DFT results

Ge(001)-2x1:H, reaction AsH3(g) + H* → AsH2* + H2(g) (exchange with a surface group; the two bonds swap partners) at a surface Sn atom next to Ge, 2.56 nm² cell by r²SCAN+rVV10 → R(As-Sn) in the transition-state geometry, new bond 3.14 angstrom, transition-state interatomic distance of the H–H bond made in the reaction 0.93 angstrom, R(As-H) in the transition-state geometry, bond broken 1.84 angstrom, R(Sn-H) in the transition-state geometry, bond broken 2.07 angstrom, lower bound on the magnitude of the imaginary frequency at the transition state 708 cm^-1